DFT results

[rev-vdW-DF2] Si-terminated C54-TiSi2(111) with one Ti atom 1.0 Å below the surface replaced by B, c > b > a cell setting, B does not stay on the site when relaxed (remark: the clean surface is partly reconstructed; a host atom moved far off its site): height of B relative to the top atomic plane of the clean surface = -1.38 angstrom, off-center displacement of B = 0.99 angstrom, B–Si nearest-neighbour distance = 2.10 angstrom, B–Ti nearest-neighbour distance = 2.24 angstrom, atoms-in-molecules (AIM) charge of boron = -1.44 e, Δr_max (host atoms) = 1.48 angstrom